Calculated properties

| formula | symmetry | theory | result |
|---|---|---|---|
| Ce1 Hg1 La1 O2 | No. 107 | r2SCAN meta-GGA | formation energy per atom -2.65 eV per atom |
| Ba4 S11 Sb2 Si1 | No. 36 | r2SCAN+rVV10 shifted to the HSE06 gap | a-axis refractive index at 589 nm 2.72; refractive index n_b at 589 nm 2.71; c-axis refractive index at 589 nm 2.56 |
| Ce1 Li2 P2 | No. 164 | r2SCAN meta-GGA | Ce 5d PDOS per atom integrated over occupied states 2.3; Ce 4f PDOS per atom integrated over occupied states 1.0; Ce 4f-band center vs. VBM (occupied states) -0.44 eV; P 3p PDOS per atom integrated over occupied states 4.1; P 3p-band center vs. VBM (occupied states) -1.20 eV |
| La2ScHfP4 | P2/m | r2SCAN meta-GGA | interband part of Im ε(ω) at a photon energy of 3 eV 10; interband part of Im ε(ω) at a photon energy of 5 eV 9.0 |